## free-standing (010) slab of monoclinic (P21/c) ZrO2 with 6 cation layers, with 1 HF taken up on each face per 27 Å² cell
r2SCAN+rVV10 results
remark: not checked against measurements
average nearest-neighbour bond length in cation plane 1 counted inwards from the surface (mean of upper and lower faces): 2.117 Å
average nearest-neighbour bond length in cation plane 2 counted inwards from the surface (mean of upper and lower faces): 2.141 Å
average nearest-neighbour bond length in cation plane 3 counted inwards from the surface (mean of upper and lower faces): 2.144 Å

## free-standing (011) slab of polar orthorhombic (Pca21) HfO2 with 8 cation layers, polar axis c, with 2 × (OH⁻ added on the positive face and H⁺ added on the negative face) per 37 Å² cell
r2SCAN+rVV10 results
remark: not checked against measurements; it may have no barrier to the lower form; only metastable
avg. bond length (cation layer no. 1 from the +P surface): 2.088 Å
avg. bond length (cation layer no. 2 from the +P surface): 2.124 Å
avg. bond length (cation layer no. 3 from the +P surface): 2.124 Å
avg. bond length (cation layer no. 4 from the +P surface): 2.140 Å
avg. bond length (cation layer no. 5 from the +P surface): 2.144 Å
avg. bond length (cation layer no. 6 from the +P surface): 2.139 Å

## a free-standing (111) film of 5 cation layers cut from polar orthorhombic (Pca21) Hf0.5Zr0.5O2, polar axis c, Hf and Zr in alternate planes, at -3% biaxial strain, with 1 × (OH⁻ added on the positive face and H⁺ added on the negative face) per 43 Å² cell
r2SCAN+rVV10 results
remark: not checked against measurements
avg. bond length (cation layer no. 1 from the +P surface): 2.120 Å
avg. bond length (cation layer no. 2 from the +P surface): 2.119 Å
avg. bond length (cation layer no. 3 from the +P surface): 2.117 Å
avg. bond length (cation layer no. 4 from the +P surface): 2.116 Å
avg. bond length (cation layer no. 5 from the +P surface): 2.099 Å